MnP-type VS, (1 1 0) slab, 4.1 Å film; r2SCAN; specific surface energy 1.17 J/m^2
monoclinic CaMgAuAl (C2/m), (1 0 0) slab, 10.3 Å film; PBEsol (remark: doubtful); mean density of states in a window of roughly ±0.2 eV centred on E$_F$ 0.425 states/eV per atom
hexagonal PbSe (P6$_3$/mmc), (11-20) slab, 8.4 Å film; sX-LDA; electron affinity (EA) 3.90 eV [experiment: PbSe (Fm-3m): electron affinity = 4.2 eV]
monoclinic NbTi$_2$SiC$_4$ (Pm); HSE06 (remark: doubtful: the cells may differ in a second way, such as a distortion that only some of them made, so their differences needn't come from the stated change); mean density of states in a window of roughly ±0.4 eV centred on E$_F$ 0.233 states/eV per atom
cubic Mn$_2$FeAs (F-43m), (1 1 0) slab, 4.0 Å film; HISS; mean density of states in a window of roughly ±0.2 eV centred on E$_F$ 0.289 states/eV per atom; spin polarization near the Fermi level -40.64 %; highest spin magnetic moment among all atomic sites 4.284 μ_B
trigonal NbW$_2$AlN$_4$ (P3m1), (11-20) slab, 6.0 Å film; PBEsol; specific surface energy 1.61 J/m^2
orthorhombic Fe$_2$CoPtB$_2$ (Fmm2), (1 1 0) slab, 3.7 Å film; HISS (remark: doubtful: the run may have ended in a false, metastable or unconverged electronic or spin state); work function 4.49 eV
NbVC (C2/m); HISS; computed electronic band gap 0.00 eV
orthorhombic GeSiO$_4$ (Cmmm), (0 1 0) slab, 12.3 Å film; HSE06; computed E$_g$ (direct) 4.487 eV
orthorhombic TiCo$_6$Al$_5$ (Cmmm); MACE-MPA-0 (machine-learned potential); formation energy from the elements -0.60 eV atom⁻¹
orthorhombic FeNiO4Sn (Imma, no. 74), Bi_Fe, substitution level 1/4; r²SCAN+rVV10; energy of substitution 2.44 eV
triclinic S$_4$O$_{15}$I$_2$ (P1), I-site Se (site 1 of 2), 16.7% Se; rVV10 (remark: doubtful: two programs disagree under rVV10); highest spin magnetic moment among all atomic sites 0.258 μ_B
monoclinic GaAl$_2$As$_3$ (Pm); r2SCAN; formation energy from the elements -0.57 eV atom⁻¹
tetragonal Hf$_2$Ti$_2$BiSb (I4mm); HISS; mean density of states in a window of roughly ±0.2 eV centred on E$_F$ 0.435 states/eV per atom
triclinic SbP (P-1), two-dimensional (2D) nanosheet, 2 layers; rVV10; mean density of states in a window of roughly ±0.2 eV centred on E$_F$ 0.145 states/eV per atom
tetragonal BaScAu (P4/nmm), (1 0 0) slab, 7.2 Å film; PBEsol; work function 2.67 eV
ScAg$_8$Zn$_2$, (110)-cut slab, about 8 Å thick (on the ordered crystal's own axes), with Cd for the outermost Ag; HSE06; computed electronic band gap 0.00 eV
Cs2ThI2Br4 (I4/mmm); BEEF-vdW; formation energy from the elements -1.97 eV atom⁻¹
SrCu3Si2 (P63/mmc), (10-10) surface, 3.5 Å film; PBEsol; mean density of states in a window of roughly ±0.2 eV centred on E$_F$ 0.270 states/eV per atom
monoclinic CsTiTe$_2$ (C2/c); r²SCAN+rVV10; highest spin magnetic moment among all atomic sites 0.960 μ_B
monoclinic Pt$_4$SSe$_5$Te$_2$ (Pm), neutral Pt-site vacancy (next to 1 S, 3 Se and 2 Te), 24-atom cell; optB88-vdW; mean density of states in a window of roughly ±0.4 eV centred on E$_F$ 0.344 states/eV per atom
monoclinic AlB$_3$P$_3$As (Pm), neutral B-site vacancy (next to 4 P), 32-atom cell, from the pure elements; PBEsol; defect formation enthalpy ΔH$_f$ 1.94 eV
rhombohedral Tl$_3$AsSe$_3$ (R3m), neutral Tl-site vacancy, 28-atom cell; rev-vdW-DF2; computed widest gap in the density of states around E$_F$ 0.825 eV; computed highest occupied to lowest unoccupied eigenvalue gap 0.000 eV [experiment: undoped Tl3AsSe3 (R3m): band gap = 1.3 eV]
MnCl2Br2 (P-1), neutral H interstitial, 30-atom cell; r²SCAN+rVV10; total magnetic moment per cell 19 μ_B; highest spin magnetic moment among all atomic sites 3.830 μ_B